{"compound": "the gas-phase dissociative ionization e⁻ + ZnEt(CF3) → ZnEt + CF3⁺ + 2 e⁻", "method": "PBE0-D3(BJ)//ωB97X-D3(BJ)", "remark": "not checked against measurements", "Eth (thermochemical, 0 K) [eV]": 12.05}
{"compound": "3C-silicon carbide", "space_group": "F-43m", "system": "ruthenium replacing silicon (Ru_Si), in its lowest form at each charge", "method": "HSE06 hybrid DFT", "remark": "not checked against measurements", "relaxation volume of the defect with charge 0 [Å^3]": 5.2, "biaxial strain coefficient of the formation energy, (001) plane, tensile strain positive, charge state q = 0 [meV/%]": -100, "strain derivative of the defect formation energy under uniaxial tension along [110], charge state 0 [meV/%]": -53}
{"compound": "Hf0.5Zr0.5O2 (orthorhombic, (100) orientation) on SiO2 (amorphous)", "system": "O atom (bonded to 2 Zr at 2.04 to 2.17 Å and 1 Hf at 2.15 Å; 2.4 Å from the defect's centre; 1.9 Å into the orthorhombic Hf0.5Zr0.5O2 from the interface) at interstitial H (charge -1; 0.4 Å into the amorphous SiO2 from the interface) in a stack", "method": "HSE06 ΔSCF", "remark": "atoms' shifts narrowly missed their lab check; one small model of the interface; the alloy is an ordered stand-in", "ΔEB(O 1s) relative to the same atom in the defect-free system [eV]": -0.32}
{"compound": "monoclinic InGaZnO4 (IGZO)", "space_group": "P2/m", "system": "phosphorus replacing oxygen (P_O), Ga and Zn ordered in rows, charge +1, on the O site with 2 Ga at 1.90 Å and 2 Zn at 1.99 to 2.34 Å, atom: O with 1 P at 1.71 Å and 1 In at 2.13 Å, 1.7 Å from the defect", "method": "r2SCAN ΔSCF", "remark": "such values missed their lab check", "ΔEB(O 1s) relative to the same site in the perfect lattice [eV]": 1.29, "O 1s BE shift referenced to the mean over O sites in the pristine host [eV]": 1.06, "initial-state O 1s binding-energy shift with respect to the corresponding site in the pristine crystal [eV]": 1.27, "core-hole screening component of the oxygen 1s XPS chemical shift vs. the same crystallographic site in the defect-free crystal [eV]": 0.02}